crystal & symmetry & functional & remark & highest optical phonon frequency at Γ [cm⁻¹] \\
\hline
Co$_{5}$Pd$_{3}$ & Pm & SevenNet-l3i5 (machine-learned potential) & without LO-TO splitting & 325 \\